Task: estimate the r²SCAN+rVV10 result for the reaction O-H* + Hf(NMe2)4 → O-Hf(NMe2)3* + HNMe2 (Hf(NMe2)4 = tetrakis(dimethylamido)hafnium) at a full inhibitor layer of 1,2,4-triazole (bound by triazole + OH* → C2H2N3* + H2O; 4.2 per nm²), less one molecule per cell, on amorphous HfO2 with 6.7 OH per nm² (1.19 nm² cell) (remark: one patch of a glass that a learned potential made).
Answer: qB(reacting Hf, TS) from Bader charge analysis 2.48 e and qB(reacting N, TS) from Bader charge analysis -1.24 e